Calculated properties

compound, symmetry, theory, remark, enthalpy of formation [eV per atom]
Ga₂InHg₃Te₃I₃, P31m, SCAN+rVV10, -, -0.41
AuY₅Te₄, I4/m, r²SCAN+SOC, doubtful: it includes the strain energy of another functional's geometry, -1.48
CoHfSi, P4/nmm, HSE, doubtful: it includes the strain energy of another functional's geometry, -0.70
A15 Nb₃Te, -, PET-OMAD-S (machine-learned potential), -, -0.23